Computed values

| compound | space group | method | result |
|---|---|---|---|
| ScRh4Al3 | P4/mmm | r²SCAN | interband ε2 (0.5 eV) 27; interband ε2 (0.75 eV) 22; interband ε2 (1 eV) 20; interband ε2 (1.25 eV) 22; interband ε2 (1.5 eV) 19; interband ε2 (2 eV) 18 |
| C20H22Br2N2O2 | P-1 | r²SCAN+rVV10 | distance to the next valence band 0.00 eV |